Task: estimate the HSE06 hybrid DFT result for the Sc-Zn-In compound Sc<sub>2</sub>ZnIn [P4/mmm].
Answer: elastic Debye temperature 349.3 K

Task: estimate the HSE06 hybrid DFT result for Sr<sub>3</sub>AsFBr<sub>2</sub> [P4/mmm].
Answer: elastic Debye temperature 246.6 K

Q: What does MACE-MPA-0 (machine-learned potential) give for La2Cr4Si3GeC2 [I4mm]?
A: The elastic Debye temperature is 501.7 K.

Q: What does DFT (PBEsol) give for HfSi<sub>2</sub>C<sub>3</sub> [Pmm2]?
A: The elastic Debye temperature is 483.8 K.

Q: What does HSE06 hybrid DFT give for the Sr-Ir-Zn compound SrIrZn<sub>2</sub> [R3m]?
A: The elastic Debye temperature is 206.9 K.

Q: What does DFT (PBEsol) give for the Zr-Zn-In compound Zr<sub>2</sub>ZnIn [I4/mmm]?
A: The elastic Debye temperature is 297.4 K.

Q: What does DFT (PBEsol) give for CaMg2Se3 [P-3m1]?
A: The elastic Debye temperature is 362.4 K.

Q: What does DFT (PBEsol) give for H4SnNI3 [R3]?
A: The elastic Debye temperature is 129.7 K.

Task: estimate the DFT (PBEsol) result for the Au-Ag compound Au<sub>3</sub>Ag<sub>4</sub> [Immm].
Answer: elastic Debye temperature 203.1 K

Q: What does DFT (PBEsol) give for Lu4InGaN6 [P2/m]?
A: The elastic Debye temperature is 427.8 K.

Task: estimate the DFT (PBEsol) result for TaPdS<sub>2</sub> (tantalum palladium sulfide) [R-3m].
Answer: elastic Debye temperature 318.6 K

Q: What does DFT-LDA give for Mg<sub>2</sub>HgZnSe<sub>4</sub> (magnesium mercury zinc selenide) [Pmm2]?
A: The elastic Debye temperature is 211.7 K.

Task: estimate the SG4 result for CsInTe<sub>2</sub> (cesium indium telluride) [I-4m2].
Answer: elastic Debye temperature 147.0 K

Q: What does DFT (PBEsol) give for the Nb-Pd-Pt compound NbPd<sub>2</sub>Pt [P4/mmm]?
A: The elastic Debye temperature is 322.8 K.

Task: estimate the DFT (PBEsol) result for the Hf-Mn-Co-Rh compound HfMnCoRh [F-43m].
Answer: elastic Debye temperature 310.2 K

Q: What does MACE-MPA-0 (machine-learned potential) give for TiWSi2O8 [Imm2]?
A: The elastic Debye temperature is 666.2 K.

Q: What does PET-MAD-S 1.6 (machine-learned potential) give for MgHgSnPbP4 [I-4]?
A: The elastic Debye temperature is 238.7 K.

Task: estimate the DFT (PBEsol) result for HfMoTi<sub>2</sub>Si<sub>4</sub> (hafnium molybdenum titanium silicide) [Pm].
Answer: elastic Debye temperature 513.7 K

Q: What does DFT (PBEsol) give for RbLiMg<sub>3</sub>O<sub>4</sub> (rubidium lithium magnesium oxide) [Cm]?
A: The elastic Debye temperature is 526.2 K.

Q: What does MACE-MPA-0 (machine-learned potential) give for Ga<sub>2</sub>AlB<sub>2</sub>N<sub>5</sub> [Cm]?
A: The elastic Debye temperature is 799.0 K.

Q: What does DFT (PBEsol) give for HgBe<sub>2</sub>S<sub>2</sub>Se [R3m]?
A: The elastic Debye temperature is 315.8 K.

Task: estimate the DFT (PBEsol) result for CsNiH [Cmcm].
Answer: elastic Debye temperature 147.9 K

Task: estimate the DFT (PBEsol) result for Lu<sub>5</sub>YO<sub>9</sub> (lutetium yttrium oxide) [P31m].
Answer: elastic Debye temperature 322.4 K

Q: What does DFT (PBEsol) give for Cd<sub>2</sub>MnTe<sub>3</sub> (cadmium manganese telluride) [P6<sub>3</sub>mc] (remark: not the ground state)?
A: The elastic Debye temperature is 157.7 K.

Q: What does DFT-LDA give for the Nb-Pb compound Nb<sub>2</sub>Pb [I4/mmm]?
A: The elastic Debye temperature is 331.6 K.

Q: What does DFT (PBEsol) give for Mg<sub>2</sub>HgZn<sub>3</sub>S<sub>6</sub> (magnesium mercury zinc sulfide) [P3m1]?
A: The elastic Debye temperature is 284.1 K.

Task: estimate the SevenNet-l3i5+D3(BJ) (machine-learned potential) result for K<sub>2</sub>CaI<sub>4</sub> (potassium calcium iodide) [C2/m] (remark: doubtful: it relaxed to a cell whose proportions differ from the given one's by over 8%).
Answer: elastic Debye temperature 134.4 K

Task: estimate the DFT (PBEsol) result for RbKLiAs (rubidium potassium lithium arsenide) [P2<sub>1</sub>/m].
Answer: elastic Debye temperature 185.8 K

Task: estimate the DFT (PBEsol) result for Ba2HgS2Br2 [C2/m].
Answer: elastic Debye temperature 96.66 K

Q: What does DFT (PBEsol) give for BaAgN<sub>2</sub> (barium silver nitride) [P4/mmm]?
A: The elastic Debye temperature is 269.3 K.

Q: What does DFT (PBEsol) give for CaMgTe2 [R-3m]?
A: The elastic Debye temperature is 260.2 K.

Task: estimate the DFT (PBEsol) result for FeNiSi<sub>8</sub> (iron nickel silicide) [Cmmm].
Answer: elastic Debye temperature 620.1 K